Calculations on a rhodium interstitial defect in baddeleyite-type hafnia (charge 0, spin 1/2, about C1 symmetry, nucleus: O with 3 Hf at 2.09 to 2.23 Å and 1 Rh at 2.11 Å, 2.11 Å from the atom with the most spin) with hybrid DFT (HSE06) (remark: this charge is never the stable one) yield a smallest-magnitude principal value of the ¹⁷O hyperfine tensor of -14.8 MHz, a ¹⁷O A-tensor eigenvalue of intermediate magnitude of -14.9 MHz, a ¹⁷O principal hyperfine coupling constant (largest in magnitude) of -44.3 MHz and a core contribution to the ¹⁷O Fermi contact term of 7.61 MHz.

With hybrid DFT (HSE06), we obtain for a zinc atom occupying a zirconium lattice site in monoclinic zirconium dioxide (charge -1, spin 1/2, about C1 symmetry, nucleus: O with 2 Zr at 2.08 to 2.13 Å and 1 O at 2.39 Å, with the most spin) (remark: this charge is never the stable one) a smallest-magnitude principal value of the ¹⁷O hyperfine tensor of 71.9 MHz, a ¹⁷O A-tensor eigenvalue of intermediate magnitude of 73.9 MHz, a ¹⁷O principal hyperfine coupling constant (largest in magnitude) of -275 MHz and a core contribution to the ¹⁷O Fermi contact term of 99.9 MHz.

With hybrid DFT (HSE06), we obtain for the complex formed by a carbon atom occupying an oxygen lattice site and a lithium interstitial defect in beta-gallium(III) oxide (charge 0, spin 1/2, on the O site with 4 Ga at a mean 2.01 Å, about C1 symmetry, nucleus: O with 4 Ga at 1.87 to 2.12 Å, 3.09 Å from the atom with the most spin) (remark: this charge is never the stable one) a smallest-magnitude principal value of the ¹⁷O hyperfine tensor of -11.8 MHz, a ¹⁷O A-tensor eigenvalue of intermediate magnitude of -11.9 MHz, a ¹⁷O principal hyperfine coupling constant (largest in magnitude) of -31.2 MHz and a core contribution to the ¹⁷O Fermi contact term of 5.14 MHz.

With hybrid DFT (HSE06), we obtain for N on O's site next to Y on Zr's site in HfZrO4 in Pc (polar orthorhombic phase, Hf and Zr in alternate (001) planes, charge +3, spin 1/2, on the O site with 1 Hf and 2 Zr at a mean 2.11 Å, about C1 symmetry, nucleus: O with 2 Hf at 2.13 to 2.23 Å and 2 Zr at 2.15 to 2.36 Å, 2.54 Å from the atom with the most spin) a smallest-magnitude principal value of the ¹⁷O hyperfine tensor of -2.11 MHz, a ¹⁷O A-tensor eigenvalue of intermediate magnitude of -2.13 MHz, a ¹⁷O principal hyperfine coupling constant (largest in magnitude) of -11.6 MHz and a core contribution to the ¹⁷O Fermi contact term of 2.23 MHz.

With hybrid DFT (HSE06), we obtain for the complex formed by a gallium atom occupying a silicon lattice site and a sulfur atom occupying an oxygen lattice site in low quartz (silica) (charge 0, spin 1/2, about C1 symmetry, nucleus: O with 1 Si at 1.59 Å and 1 Ga at 1.79 Å, 2.89 Å from the atom with the most spin) a smallest-magnitude principal value of the ¹⁷O hyperfine tensor of -6.17 MHz, a ¹⁷O A-tensor eigenvalue of intermediate magnitude of -6.38 MHz, a ¹⁷O principal hyperfine coupling constant (largest in magnitude) of -30.2 MHz and a core contribution to the ¹⁷O Fermi contact term of 6.26 MHz.